Simulation summary

HSE06 gives the (110) surface of La4YSe5 (I4/mmm) (8.9 Å film) (remark: doubtful: it includes the strain energy of another functional's geometry) a surface formation energy of 0.46 J/m^2. PBEsol gives a (10-10)-oriented trigonal Pd-Ni-Sn compound PdNiSn<sub>2</sub> surface (P-3m1, No. 164) (thickness t = 13.9 Å) a surface formation energy of 1.17 J/m^2. PBEsol gives the (010) surface of HfZr2Rh3 (Immm) (8.7 Å film) a surface formation energy of 2.18 J/m^2. r2SCAN+rVV10 predicts that the (110) surface of Fr3FeF6 (Fm-3m) (13.5 Å film) has a surface formation energy of 0.29 J/m^2. PBEsol gives a (010)-oriented orthorhombic Cu<sub>3</sub>SbTe<sub>4</sub> surface (Pmn2<sub>1</sub>, No. 31) (thickness t = 14.6 Å) a surface formation energy of 0.30 J/m^2. HSEsol+SOC gives the (0001) surface of In2Se (P63/mmc) (16.9 Å film) (remark: doubtful: it includes the strain energy of another functional's geometry) a surface formation energy of 0.26 J/m^2. EAM (force field) gives a (110)-oriented orthorhombic Co-Pd-Ni compound Co<sub>4</sub>PdNi surface (Amm2, No. 38) (thickness t = 5.4 Å) a surface formation energy of 2.07 J/m^2. PET-MAD-S 1.6 (machine-learned potential) gives the (11-20) surface of MgYAu2Zn2 (P-3m1) (6.7 Å film) a surface formation energy of 1.29 J/m^2. PBEsol gives the (100) surface of Pt2Pd2Ni5 (C2/m) (5.2 Å film) a surface formation energy of 2.34 J/m^2. PET-OMat-S (machine-learned potential) predicts that a (11-20)-oriented trigonal Ni-Pt compound NiPt surface (P3m1, No. 156) (thickness t = 4.0 Å) has a surface formation energy of 2.10 J/m^2. HSEsol predicts that the (11-20) surface plane of hexagonal yttrium zirconium boride (YZrB<sub>4</sub>) (P6/mmm, No. 191) (thickness t = 9.6 Å) (remark: doubtful: it includes the strain energy of another functional's geometry) has a surface formation energy of 3.25 J/m^2. PBEsol predicts that the (100) surface of Pt2GeSn (Pmmn) (6.0 Å film) has a surface formation energy of 1.18 J/m^2. SCAN+rVV10 predicts that a (11-20)-oriented rhombohedral Ag-Al compound Ag<sub>4</sub>Al<sub>3</sub> surface (R3m, No. 160) (thickness t = 7.3 Å) (remark: doubtful: it includes the strain energy of another functional's geometry) has a surface formation energy of 1.23 J/m^2. PBEsol gives the (11-20) surface plane of trigonal strontium nickel fluoride (SrNi<sub>2</sub>F<sub>6</sub>) (P-31m, No. 162) (thickness t = 10.4 Å) a surface formation energy of 0.64 J/m^2. PBEsol predicts that the (110) surface of Rh4PtAl5 (P4/mmm) (8.3 Å film) has a surface formation energy of 1.93 J/m^2. PBEsol predicts that the (110) surface plane of orthorhombic cadmium zinc selenide (Cd<sub>2</sub>ZnSe<sub>3</sub>) (Cmc2<sub>1</sub>, No. 36) (thickness t = 12.3 Å) has a surface formation energy of 0.31 J/m^2.